| formula | space group | case | functional | slip vector length [Å] |
|---|---|---|---|---|
| MoC | No. 187 | 1/3[2-1-10](01-10) slip | r²SCAN | 2.912 |